Au_Si in zinc blende carborundum (3C polytype, charge -2, spin 1/2, about Cs symmetry, nucleus: Si with 4 C at 1.82 to 1.90 Å, 1.82 Å from the atom with the most spin) was studied in HSE, where its net spin on the atom (in its Voronoi cell) equals 0.001 electrons, its net s spin on the atom (in its PAW sphere) equals -0.002 electrons, its net p spin on the atom (in its PAW sphere) equals -0.004 electrons and its net d spin on the atom (in its PAW sphere) equals 0.005 electrons.

Within PBEsol on HSE06 geometries, the F_O–N_O complex in ordered Hf0.5Zr0.5O2 in Pc, no. 7 (polar orthorhombic phase, Hf and Zr in alternate (001) planes, charge -1, spin 1/2, on the O site with 1 Hf and 2 Zr at a mean 2.11 Å and the O site with 2 Hf and 2 Zr at a mean 2.19 Å, about C1 symmetry, nucleus: Hf with 7 O at 2.06 to 2.23 Å, 3.38 Å from the atom with the most spin) is found to have a net spin on the atom (in its Voronoi cell) of 0.026 electrons.